Task: estimate the HSE result for Sb on Ge's site in Hg2GeSiAs4 (I-4).
Answer: charge-state transition level (0/1+) referenced to the VBM 0.09 eV and charge-state transition level (0/1+) under the CBM 0.00 eV

Task: estimate the r²SCAN+U result for the (001) surface plane of monoclinic Ba3MnSb2O9 (C2/c) (a half layer of Mn termination above O).
Answer: Δz of surface Mn (positive away from the slab center) -0.51 angstrom

Task: estimate the r²SCAN with HSE06 band edges result for I_Se in monoclinic ScSe2 (C2/m) (4i site at (0.19, 0, 0.72), under the growth conditions most favorable for the defect).
Answer: midgap formation energy 1.90 eV

Task: estimate the r²SCAN result for a random alloy of SrxBa1−xWO4 (x = 0.35) (I4_1/a).
Answer: V/N 16.1 Å³ per atom

Q: What does r²SCAN give for the (111) surface of Cu2ZnO4 (Fd-3m) (ending in Cu over Zn, from the bulk band edges)?
A: The electron affinity is 3.80 eV.

Task: estimate the r²SCAN with HSE06 band edges result for Cl on O's site in Bi2Ti2O7 (C2/m) (site 8j at 0.23 0.33 0.74, in the growth that favours it most) (remark: further charges may be stable).
Answer: midgap formation energy 0.99 eV

Task: estimate the r²SCAN result for the (101) surface plane of tetragonal LaOs2Si2 (I4/mmm) (a half layer of La termination above Os).
Answer: workfunction 3.13 eV

Task: estimate the r²SCAN result for the (100) surface plane of normal spinel dimagnesium titanate (a half layer of Mg2O4 termination above Ti, from the bulk band edges).
Answer: electron affinity 4.23 eV

Q: What does r²SCAN+rVV10 give for the (111) surface plane of rock-salt lead(II) selenide (Fm-3m) (a half layer of Pb termination above Se, from the bulk band edges)?
A: The ionization potential is 4.00 eV.

Q: What does r²SCAN give for orthorhombic YPtGa (Pnma)?
A: The V/N is 19.4 Å³ per atom.

Task: estimate the HSE result for the C_Ga-Cd_Ga associate in gallium(III) nitride (GaN).
Answer: defect magnetic moment μ in the q = +1 state 1 μB and defect magnetic moment μ in the q = 0 state 0 μB

Task: estimate the r²SCAN with HSE06 band edges result for S_Zn in trigonal zinc(II) sulfide (ZnS) (P3m1) (1b position, fractional coordinates 1/3, 2/3, 0.13).
Answer: charge-state transition level (2-/1-) referenced to the VBM 2.01 eV and charge-state transition level (2-/1-) under the CBM 1.38 eV

Task: estimate the r²SCAN with HSE06 band edges result for Y_i in orthorhombic yttrium molybdate (Y2Mo3O12) (Pba2) (remark: further charges may be stable).
Answer: charge-state transition level (2+/3+) referenced to the VBM 2.34 eV and charge-state transition level (2+/3+) under the CBM 2.69 eV

Q: What does HSE give for the Y_Hf-Y_Hf associate in monoclinic hafnium zirconate (HfZrO4) (Pc) (ordered alloy structure) (remark: the host may rearrange around Y_Hf–Y_Hf(+2); shallow levels aren't counted)?
A: The highest stable charge state q_max is 2 e.

Q: What does r²SCAN give for a random alloy of Nb3Si1.5B0.5 (P4/mbm)?
A: The mean Nb–Si NN distance is 2.64 angstrom, the mean Nb–B NN distance is 2.56 angstrom, the mean nearest-neighbour Si–Si distance is 2.37 angstrom, the mean Si–B NN distance is 2.20 angstrom and the mean nearest-neighbour B–B distance is 2.08 angstrom.

Task: estimate the r²SCAN result for the (100) surface of Sr2ZnGe2O7 (P-421m) (ending in O over Sr).
Answer: surface energy 1.14 J m⁻²